## Ir2B (Pnnm)
RPA@r2SCAN results
remark: doubtful: it includes the strain energy of another functional's geometry
formation energy: 0.00 eV/atom

## Sc3HfSn2N2 (P3m1)
optB88-vdW results
remark: doubtful: it includes the strain energy of another functional's geometry
formation energy: -1.46 eV/atom

## Zn7SeS5Te (Cm)
GGA-PBEsol results
formation energy: -0.72 eV/atom

## Ni2B (P63/mmc)
r²SCAN results
formation energy: -0.07 eV/atom
measured: Ni2B (tetragonal, I4/mcm): formation enthalpy = -63.8 kJ/mol (298 K)

## BaSr2Mg2O5 (C2/m)
LDA results
formation energy: -3.00 eV/atom

## YTlSSe (P-6m2)
SevenNet-l3i5 (machine-learned potential) results
formation energy: -1.44 eV/atom

## HfAuCu (P4/nmm)
TM results
formation energy: -0.30 eV/atom

## Ba2RuSnO6 (P4/mmm)
GGA-PBEsol results
formation energy: -2.06 eV/atom

## AgAl3P2Te2 (P-4m2)
LDA results
remark: doubtful: it includes the strain energy of another functional's geometry
formation energy: -0.37 eV/atom

## CaCo2GeP (I4mm)
HSE results
remark: doubtful: it includes the strain energy of another functional's geometry
formation energy: -0.49 eV/atom

## RbCsMgCl4 (I4mm)
rSCAN results
formation energy: -2.24 eV/atom

## ordered In0.875Al0.125 (P-6m2)
GGA-PBEsol results
formation energy: 0.06 eV/atom

## TiIrAg2 (P4/mmm)
rMS-RPBEl results
formation energy: -0.08 eV/atom

## InB3P2Sb2 (C2)
HSE results
remark: doubtful: it includes the strain energy of another functional's geometry
formation energy: 0.18 eV/atom

## orthorhombic MgSiN2 (Pna21)
LDA results
remark: doubtful: it includes the strain energy of another functional's geometry
formation energy: -1.50 eV/atom

## ZnSb2S (R3m)
optB88-vdW results
formation energy: -0.31 eV/atom